crystal, system, theory, remark, thermodynamic threshold (T = 0 K) [eV]
gas-phase dissociative electron attachment e⁻ + AlCl2(SMe) → AlCl2 + SMe⁻, -, B2GP-PLYP-D3(BJ)//ωB97X-D3(BJ), not checked against measurements, 2.02
gas-phase dissociative ionization e⁻ + IrCp(C2H4)(CO) → IrCp(CO)⁺ + C2H4 + 2 e⁻, -, r²SCAN-D4//ωB97X-D3(BJ), not checked against measurements, 9.71
the gas-phase ion-pair formation e⁻ + Ir(acac)(CO)2 → Ir(acac)(CO)⁻ + CO⁺ + e⁻, acac: acetylacetonato, PBE0-D3(BJ)//ωB97X-D3(BJ), not checked against measurements, 15.51
gas-phase dissociative ionization e⁻ + PCl2(OSiMe3) → PCl2 + OSiMe3⁺ (rearranged) + 2 e⁻, -, r²SCAN-D4//ωB97X-D3(BJ), not checked against measurements, 10.29
OsCl3 + O⁺ + 2e⁻ channel in the electron ionization of gas-phase OsOCl3, -, B2GP-PLYP-D3(BJ)//ωB97X-D3(BJ), not checked against measurements, 19.07
the gas-phase ion-pair formation e⁻ + GeBr → Ge⁺ + Br⁻ + e⁻, -, B2GP-PLYP-D3(BJ)//ωB97X-D3(BJ), not checked against measurements, 7.99
gas-phase DEA pathway of WCl5(OH2) with WCl5⁻ as the ionic fragment and H2O as the neutral fragment, -, B2GP-PLYP-D3(BJ)//ωB97X-D3(BJ), not checked against measurements, -2.65
the gas-phase dissociative ionization e⁻ + TaF2(NH2) → TaF(NH2) + F⁺ + 2 e⁻, -, B2GP-PLYP-D3(BJ)//ωB97X-D3(BJ), not checked against measurements; a ground state's spin is unsure; spin-contaminated, 23.98
gas-phase ion-pair formation e⁻ + YMeCl2 → YMeCl⁺ + Cl⁻ + e⁻, -, r²SCAN-D4//ωB97X-D3(BJ), not checked against measurements, 7.86
reaction GeF3Cl(g) + e⁻ → GeF2Cl⁺(g) + F(g) + 2e⁻, -, ωB97M-V//ωB97X-D3(BJ), not checked against measurements, 14.58
electron-impact cracking of Sc(SiH3)Cl2 gas to ScCl2⁺ + SiH3 + 2e⁻, -, CCSD(T)//ωB97X-D3(BJ), not checked against measurements, 9.60
gas-phase dissociative electron attachment e⁻ + Al(iPr)3 → Al(iPr)2 + iPr⁻, -, PBE0-D3(BJ)//ωB97X-D3(BJ), not checked against measurements, 3.23